Calculated properties

## grain boundary diffusion of Ru in bcc Mo along the Σ3(111)[1-10] symmetric tilt boundary
RPBE results
remark: the same calculation in r2SCAN missed its lab check
energy of the segregated solute minus that at its most stable site in bulk Mo: -1.07 eV